r2SCAN gives Al2MnSeS3 [P1] (at 300 K) a median free path of the heat carriers of 120 nm, a thermal-conductivity-weighted median phonon group velocity of 2.9 km/s and a median phonon lifetime (heat-carrying modes) of 37 ps.
r2SCAN gives 10H-SiC [P3m1] (at 600 K) a median free path of the heat carriers of 110 nm, a thermal-conductivity-weighted median phonon group velocity of 6.6 km/s and a median phonon lifetime (heat-carrying modes) of 17 ps.
r2SCAN+rVV10 predicts that GaTe [R-3m] (at 600 K) has a median free path of the heat carriers of 40 nm, a thermal-conductivity-weighted median phonon group velocity of 1.8 km/s and a median phonon lifetime (heat-carrying modes) of 20 ps.
r2SCAN predicts that ScY7O12 [C2/c] (at 600 K) has a median free path of the heat carriers of 43 nm, a thermal-conductivity-weighted median phonon group velocity of 3.4 km/s and a median phonon lifetime (heat-carrying modes) of 8.7 ps.
r2SCAN+U gives CrCaBaF7 [P2/c] (at 300 K) a median free path of the heat carriers of 9.3 nm, a thermal-conductivity-weighted median phonon group velocity of 2.1 km/s and a median phonon lifetime (heat-carrying modes) of 3.8 ps.
r2SCAN+rVV10 gives CuSe2Br [P21/c] (at 300 K) a median free path of the heat carriers of 17 nm, a thermal-conductivity-weighted median phonon group velocity of 1.3 km/s and a median phonon lifetime (heat-carrying modes) of 12 ps.
r2SCAN+rVV10 gives Sc3SbTe3 [I4132] (at 300 K) a median free path of the heat carriers of 43 nm, a thermal-conductivity-weighted median phonon group velocity of 1.9 km/s and a median phonon lifetime (heat-carrying modes) of 23 ps.
r2SCAN predicts that matlockite-type YOCl (at 300 K) has a median free path of the heat carriers of 6.6 nm, a thermal-conductivity-weighted median phonon group velocity of 3.2 km/s and a median phonon lifetime (heat-carrying modes) of 2.3 ps.
r2SCAN+U predicts that Cr4OF11 [C2] (at 600 K) has a median free path of the heat carriers of 16 nm, a thermal-conductivity-weighted median phonon group velocity of 3.7 km/s and a median phonon lifetime (heat-carrying modes) of 4.1 ps.
r2SCAN+U gives MgV2O10P2 [P21/c] (at 600 K) a median free path of the heat carriers of 13 nm, a thermal-conductivity-weighted median phonon group velocity of 3.7 km/s and a median phonon lifetime (heat-carrying modes) of 3.2 ps.
r2SCAN+rVV10 gives γ′-GaSe [R-3m] (at 600 K) a median free path of the heat carriers of 53 nm, a thermal-conductivity-weighted median phonon group velocity of 2.2 km/s and a median phonon lifetime (heat-carrying modes) of 22 ps.
r2SCAN gives IrPTe [P213] (at 300 K) a median free path of the heat carriers of 170 nm, a thermal-conductivity-weighted median phonon group velocity of 2.6 km/s and a median phonon lifetime (heat-carrying modes) of 75 ps.
r2SCAN+rVV10 gives Cd4HgS5 [R3m] (at 300 K) a median free path of the heat carriers of 11 nm, a thermal-conductivity-weighted median phonon group velocity of 1.4 km/s and a median phonon lifetime (heat-carrying modes) of 8.5 ps.
r2SCAN gives TaO2 [I41/a] (at 600 K) a median free path of the heat carriers of 10 nm, a thermal-conductivity-weighted median phonon group velocity of 2.7 km/s and a median phonon lifetime (heat-carrying modes) of 2.9 ps.
r2SCAN+rVV10 gives NbO2I [Pnma] (at 600 K) a median free path of the heat carriers of 9.4 nm, a thermal-conductivity-weighted median phonon group velocity of 2.4 km/s and a median phonon lifetime (heat-carrying modes) of 4.9 ps.
r2SCAN predicts that Sn2BaO3 [C2] (at 300 K) has a median free path of the heat carriers of 20 nm, a thermal-conductivity-weighted median phonon group velocity of 1.6 km/s and a median phonon lifetime (heat-carrying modes) of 11 ps.
r2SCAN+rVV10 predicts that TaS4 [C2/c] (at 300 K) has a median free path of the heat carriers of 57 nm, a thermal-conductivity-weighted median phonon group velocity of 3.1 km/s and a median phonon lifetime (heat-carrying modes) of 19 ps.
r2SCAN predicts that AlBa2H7 [C2/c] (at 600 K) has a median free path of the heat carriers of 26 nm, a thermal-conductivity-weighted median phonon group velocity of 2.1 km/s and a median phonon lifetime (heat-carrying modes) of 11 ps.
r2SCAN predicts that CeRu4P12 [Im-3] (at 600 K) has a median free path of the heat carriers of 26 nm, a thermal-conductivity-weighted median phonon group velocity of 3.3 km/s and a median phonon lifetime (heat-carrying modes) of 6.8 ps.
r2SCAN gives ScY3O6 [R-3] (at 300 K) a median free path of the heat carriers of 96 nm, a thermal-conductivity-weighted median phonon group velocity of 3.5 km/s and a median phonon lifetime (heat-carrying modes) of 25 ps.
r2SCAN predicts that CuAg2F6 [P21/c] (at 300 K) has a median free path of the heat carriers of 4.9 nm, a thermal-conductivity-weighted median phonon group velocity of 1.7 km/s and a median phonon lifetime (heat-carrying modes) of 2.7 ps.
r2SCAN+rVV10 predicts that Ga4SbAs3 [P-43m] (at 600 K) has a median free path of the heat carriers of 120 nm, a thermal-conductivity-weighted median phonon group velocity of 2.5 km/s and a median phonon lifetime (heat-carrying modes) of 46 ps.
r2SCAN gives rock-salt YN (at 300 K) a median free path of the heat carriers of 37 nm, a thermal-conductivity-weighted median phonon group velocity of 4.1 km/s and a median phonon lifetime (heat-carrying modes) of 8.6 ps.
r2SCAN gives Rb2Si4O9 [P63/m] (at 600 K) a median free path of the heat carriers of 3.0 nm, a thermal-conductivity-weighted median phonon group velocity of 3.0 km/s and a median phonon lifetime (heat-carrying modes) of 2.0 ps.
r2SCAN predicts that MgSnP2O8 [C2/m] (at 300 K) has a median free path of the heat carriers of 28 nm, a thermal-conductivity-weighted median phonon group velocity of 3.5 km/s and a median phonon lifetime (heat-carrying modes) of 8.2 ps.
r2SCAN+rVV10 gives SnHgCuAgTe4 [I-4] (at 300 K) a median free path of the heat carriers of 100 nm, a thermal-conductivity-weighted median phonon group velocity of 1.5 km/s and a median phonon lifetime (heat-carrying modes) of 61 ps.
r2SCAN+U predicts that MnNiCa2O6 [P312] (at 600 K) has a median free path of the heat carriers of 20 nm, a thermal-conductivity-weighted median phonon group velocity of 4.6 km/s and a median phonon lifetime (heat-carrying modes) of 3.3 ps.
r2SCAN+rVV10 gives PrKS2 [R-3m] (at 600 K) a median free path of the heat carriers of 10 nm, a thermal-conductivity-weighted median phonon group velocity of 2.3 km/s and a median phonon lifetime (heat-carrying modes) of 4.4 ps.
r2SCAN predicts that SrB4O7 [Pmn21] (at 600 K) has a median free path of the heat carriers of 9.5 nm, a thermal-conductivity-weighted median phonon group velocity of 3.7 km/s and a median phonon lifetime (heat-carrying modes) of 2.9 ps.
r2SCAN+rVV10 gives AlTe [C2/m] (at 300 K) a median free path of the heat carriers of 54 nm, a thermal-conductivity-weighted median phonon group velocity of 1.6 km/s and a median phonon lifetime (heat-carrying modes) of 29 ps.
r2SCAN+U predicts that FeMnLiO4 [Imma] (at 600 K) has a median free path of the heat carriers of 39 nm, a thermal-conductivity-weighted median phonon group velocity of 3.9 km/s and a median phonon lifetime (heat-carrying modes) of 8.9 ps.
r2SCAN+rVV10 predicts that ZrNiBa2S5 [Cmc21] (at 300 K) has a median free path of the heat carriers of 21 nm, a thermal-conductivity-weighted median phonon group velocity of 2.0 km/s and a median phonon lifetime (heat-carrying modes) of 9.8 ps.